Simulation summary

CrGeO4 (space group I41md), (110) surface, 4.4 Å film | DFT (PBEsol) | computed bandgap energy 0.21 eV
Y8ZnAs3Te4 (space group R-3m), Al substituting for As, 1 in 6 | BEEF-vdW | substitutional energy 3.01 eV